Simulation summary

## BaOsGeO6 (space group P-31c, #163)
DFT-r2SCAN results
V/N: 14 Å3/atom

## PdNiGe2 (space group P21/m), at 6 GPa
PET-OMAD-S (machine-learned potential) results
V/N: 14 Å3/atom

## Sr2ZrPdO6 (space group Fm-3m, #225)
DFT-PBEsol results
V/N: 13 Å3/atom

## YPd2Ge2 (space group P4/nmm)
DFT-HSE06 results
V/N: 18 Å3/atom